First-principles data

[r2SCAN] Pb3CdSTe3 [Amm2]: heat of formation = -0.5 eV atom⁻¹
[PET-OMAD-S (machine-learned potential)] Zr₆C₃N₂ [C2/m]: heat of formation = -1.3 eV atom⁻¹
[HSE06] ZrZnGe₂ [P4/nmm]: heat of formation = -0.5 eV atom⁻¹
[LDA] MgScGa₂ [P4/mmm]: heat of formation = -0.5 eV atom⁻¹
[r2SCAN] Mg₆NPSb₂ [Fm3̄m]: heat of formation = -0.6 eV atom⁻¹
[PBEsol] In₃AlN₃Sb [Cm]: heat of formation = 0.0 eV atom⁻¹
[BLYP] Pd2AuIn4 [C2/m]: heat of formation = -0.3 eV atom⁻¹
[HSE06] Pb₅HgTe₆ [C2/m] (remark: doubtful: it includes the strain energy of another functional's geometry): heat of formation = -0.4 eV atom⁻¹